Simulation summary

wurtzite GaN, phosphorus interstitial, charge state q = 0, spin S = 1/2
functional: DFT-HSE06
remark: from a small supercell, whose images affect the defect strongly
distance between P and its nearest N neighbour: 1.61 Å
P–N stretching force constant for the nearest N atom: 34.9 eV/Å²
distance between P and its nearest Ga neighbour: 2.15 Å
P–Ga stretching force constant for the nearest Ga atom: 16.1 eV/Å²
distance between P and its 2nd closest neighboring Ga atom: 2.18 Å
radial P–Ga force constant kr (2nd closest neighbouring Ga atom): 14.7 eV/Å²